{"compound": "Ge/In0.3125Ga0.6875As0.6875Sb0.3125 on In0.3125Al0.25Ga0.4375As(110)", "method": "HSE06 + spin-orbit coupling", "valence band step from In0.3125Ga0.6875As0.6875Sb0.3125 to Ge [eV]": 0.202, "theoretical bandgap of Ge [eV]": 0.201}
{"compound": "interface of K0.5Ag0.5NbO3 with KTaO3 on a (001) KTaO3 substrate", "method": "a dielectric-dependent hybrid + spin-orbit coupling", "valence band step from KTaO3 to K0.5Ag0.5NbO3 [eV]": 0.463, "theoretical bandgap of K0.5Ag0.5NbO3 [eV]": 2.71, "theoretical bandgap of KTaO3 [eV]": 3.77}
{"compound": "interface of In0.3125Al0.6875As0.875P0.125 with In0.5Al0.5As0.375P0.625 on a (001) InP substrate", "method": "HSE06 + spin-orbit coupling", "valence band step from In0.5Al0.5As0.375P0.625 to In0.3125Al0.6875As0.875P0.125 [eV]": 0.110, "theoretical bandgap of In0.3125Al0.6875As0.875P0.125 [eV]": 1.76}
{"compound": "interface of Al0.25Ga0.75N with In0.1875Ga0.8125N on a (10−10) ZnO substrate", "method": "HSE06 + spin-orbit coupling", "remark": "this method failed a lab check: barrier for holes", "valence band step from In0.1875Ga0.8125N to Al0.25Ga0.75N [eV]": -0.319}